PBEsol predicts that a single Mg adatom on bare α-quartz SiO2(0001), closed by siloxane bridges (remark: the same calculation in r2SCAN+rVV10 missed its lab check on metal adatoms) has an adsorption energy from the free atom (negative if bound) of -0.031 eV.